Calculated properties

chalcopyrite beryllium silicon nitride
functional: G0W0+BSE
refractive index at 589 nm with excitons: 2.153

tetragonal Ac1 N4 P1 Zn2 in I-42m, No. 121
functional: HSE06+BSE
refractive index at 589 nm with excitons: 2.558

orthorhombic Al1 B2 N3 in Imm2, No. 44, ε = -1.5% along [010], all other strain components zero
functional: HSE06+BSE
refractive index at 589 nm with excitons: 2.159

Ca2CN2BrI in Cm
functional: HSE06+BSE
refractive index at 589 nm with excitons: 2.064